Calculated properties

At the GFN1-xTB (tight binding) level, trigonal InGa4BAs6 in P3m1, No. 156 shows a bulk elastic modulus of 68 GPa.